Simulation summary

Within PBEsol (partly with r2SCAN force constants) + T-matrix and Boltzmann transport, a boron interstitial (B$_\text{i}$) in 3C-SiC (space group F$\bar{4}$3m) (+1 charge state, 1 × 10²⁰ defects per cm³, at 300 K within the relaxation time approximation, excluding scattering by free carriers) (remark: the same calculation in r2SCAN missed its lab check on dopants that give free carriers; the defect's scattering is probably a little low; may not be converged in the phonon mesh; from a small supercell, whose images affect the defect strongly) is found to have a phonon frequency (below which 50% of the heat is carried) of 3.7 THz and a phonon mean free path (below which 50% of the heat is carried) of 950 nm.
As on O's site in monoclinic HfO2 (space group P21/c) (threefold O site, charge -1, As relaxed off the site, no free-carrier scattering, 1e20 defects/cm³, 300 K, relaxation-time approximation) was studied in HSE06 (partly with r2SCAN force constants) + T-matrix and Boltzmann transport (remark: the same calculation in r2SCAN missed its lab check on dopants that give free carriers; the defect's scattering is probably a little low; the host's anharmonic force constants fit less well than usual), where its phonon frequency (below which 50% of the heat is carried) equals 2.1 THz and its phonon mean free path (below which 50% of the heat is carried) equals 30 nm.